DFT-PBEsol predicts that the (110) Ti2HfCN2 surface (space group I4/mmm) (film thickness 4.4 Å) has a surface formation energy of 1.65 J/m².

MACE-MPA-0 (machine-learned potential) gives the (010) Pb3GeSn2 surface (space group Imm2) (film thickness 20.9 Å) a surface formation energy of 0.39 J/m².

SevenNet-l3i5 (machine-learned potential) predicts that the (110) facet of stishovite (silicon(IV) oxide) (space group P42/mnm) (film thickness 8.9 Å) has a surface formation energy of 1.27 J/m². As measured, SiO2 (amorphous) has a mean surface energy of 0.259 J/m² (296 K, surface in air, HF solution calorimetry).

rigid-ion Morse (force field) gives the (100) Sn2GeSiO8 surface (space group Cmm2) (film thickness 9.6 Å) a surface formation energy of 1.75 J/m².

DFT-PBEsol gives the (010) zirconium titanate surface (space group P21212) (film thickness 10.3 Å) (remark: doubtful: it includes the strain energy of another functional's geometry) a surface formation energy of 1.23 J/m².

PET-OMAD-S (machine-learned potential) gives the (010) BiSb3Se2Te4 surface (space group Cm) (film thickness 4.2 Å) a surface formation energy of 0.24 J/m².

PET-OMat-S (machine-learned potential) predicts that the (0001) W4Mo surface (space group R-3m) (film thickness 13.7 Å) has a surface formation energy of 3.59 J/m².

PET-OMAD-S (machine-learned potential) predicts that the (11-20) surface of CuPt-ordered InGaAs2 (space group R3m) (10.4 Å film) has a surface formation energy of 0.53 J/m².

DFT (LDA) gives the (10-10) CoAgSb2 surface (space group P-3m1) (film thickness 7.0 Å) a surface formation energy of 0.97 J/m².

DFT (LDA) gives the (0001) WCoAl surface (space group P3112) (film thickness 4.3 Å) a surface formation energy of 2.11 J/m².

PET-OMat-S (machine-learned potential) gives the (100) In2Al5 surface (space group C2/m) (film thickness 8.9 Å) a surface formation energy of 0.72 J/m².

revTPSS gives the (010) surface of GaAl4Sb5 (space group Imm2) (10.9 Å film) (remark: doubtful: it includes the strain energy of another functional's geometry) a surface formation energy of 0.58 J/m².

SCAN predicts that the (001) baddeleyite-type hafnium(IV) oxide surface (film thickness 10.5 Å) (remark: doubtful: it includes the strain energy of another functional's geometry) has a surface formation energy of 1.66 J/m².

PET-OMat-S (machine-learned potential) gives the (11-20) TaNbC2 surface (space group R-3m) (film thickness 9.5 Å) a surface formation energy of 2.81 J/m².

DFT-PBE gives the (10-10) hexagonal gallium mononitride surface (film thickness 11.0 Å) (remark: doubtful: it includes the strain energy of another functional's geometry) a surface formation energy of 1.80 J/m².

DFT-PBEsol gives the (001) surface of NaMgAs (space group P4/nmm) (14.4 Å film) (remark: doubtful: it includes the strain energy of another functional's geometry) a surface formation energy of 0.29 J/m².

DFT-PBE gives the (11-20) FePtNi2 surface (space group P-6m2) (film thickness 5.3 Å) a surface formation energy of 1.96 J/m².

SevenNet-0 (machine-learned potential) gives the (100) In2AlSb3 surface (space group I-4m2) (film thickness 9.1 Å) a surface formation energy of 0.34 J/m².

SevenNet-0 (machine-learned potential) predicts that the (10-11) CaZn2Sb2 surface (space group P-3m1) (film thickness 10.4 Å) has a surface formation energy of 0.28 J/m².

DFT (LDA) predicts that the (010) NbWMo surface (space group Fmm2) (film thickness 9.0 Å) has a surface formation energy of 3.12 J/m².

MS2 predicts that the (110) surface of BN (space group F-43m) (6.4 Å film) (remark: doubtful: it includes the strain energy of another functional's geometry) has a surface formation energy of 3.10 J/m².

DFT (r2SCAN) predicts that the (010) arsenopyrite iron arsenide sulfide surface (film thickness 14.0 Å) (remark: doubtful: it includes the strain energy of another functional's geometry) has a surface formation energy of 1.31 J/m².

DFT-PBEsol gives the (11-20) surface of InGaN2 (space group P3m1) (5.0 Å film) a surface formation energy of 1.52 J/m².

DFT-PBEsol gives the (010) surface of TaNb2CN2 (space group Imm2) (8.8 Å film) a surface formation energy of 1.59 J/m².

DFT-PBE predicts that the (010) HfGeN2O surface (space group Cc) (film thickness 9.3 Å) has a surface formation energy of 1.33 J/m².

PBE+D3 gives the (11-20) surface of Al2AsSb (space group P3m1) (6.3 Å film) (remark: doubtful: it includes the strain energy of another functional's geometry) a surface formation energy of 0.69 J/m².

DFT-PBEsol predicts that the (10-10) Pb2CGe surface (space group P63mc) (film thickness 10.7 Å) (remark: doubtful: it includes the strain energy of another functional's geometry) has a surface formation energy of 0.42 J/m².

PBE+D3(BJ) predicts that the (0001) β-trigermanium tetranitride surface (space group P63/m) (film thickness 4.7 Å) has a surface formation energy of 2.25 J/m².

DFT (LDA) gives the (110) CrAu4 surface (space group I4/m) (film thickness 13.9 Å) (remark: doubtful: it includes the strain energy of another functional's geometry) a surface formation energy of 1.56 J/m².

PET-OMat-S (machine-learned potential) predicts that the (11-20) surface of GaAlBAs3 (space group P3m1) (7.7 Å film) has a surface formation energy of 0.47 J/m².

DFT (LDA) gives the (101) TiMo5 surface (space group P4/mmm) (film thickness 6.0 Å) (remark: doubtful: it includes the strain energy of another functional's geometry) a surface formation energy of 3.67 J/m².

DFT-PBE predicts that the (100) Cu2Sb-type manganese aluminum germanide surface (film thickness 9.6 Å) (remark: doubtful: it includes the strain energy of another functional's geometry) has a surface formation energy of 1.33 J/m².